{"compound": "InGaO3", "space_group": "No. 160", "method": "SCAN", "calculated lowest direct band-gap energy E_dir [eV]": 1.272, "observed": "InGaO3 (β-Ga2O3 type, C2/m): band gap 3.3 eV (approximate)"}
{"compound": "HfZrO4", "space_group": "P-4m2", "system": "+2.4% biaxial strain in the (001) plane, other dimensions held", "method": "AM05", "calculated lowest direct band-gap energy E_dir [eV]": 3.909}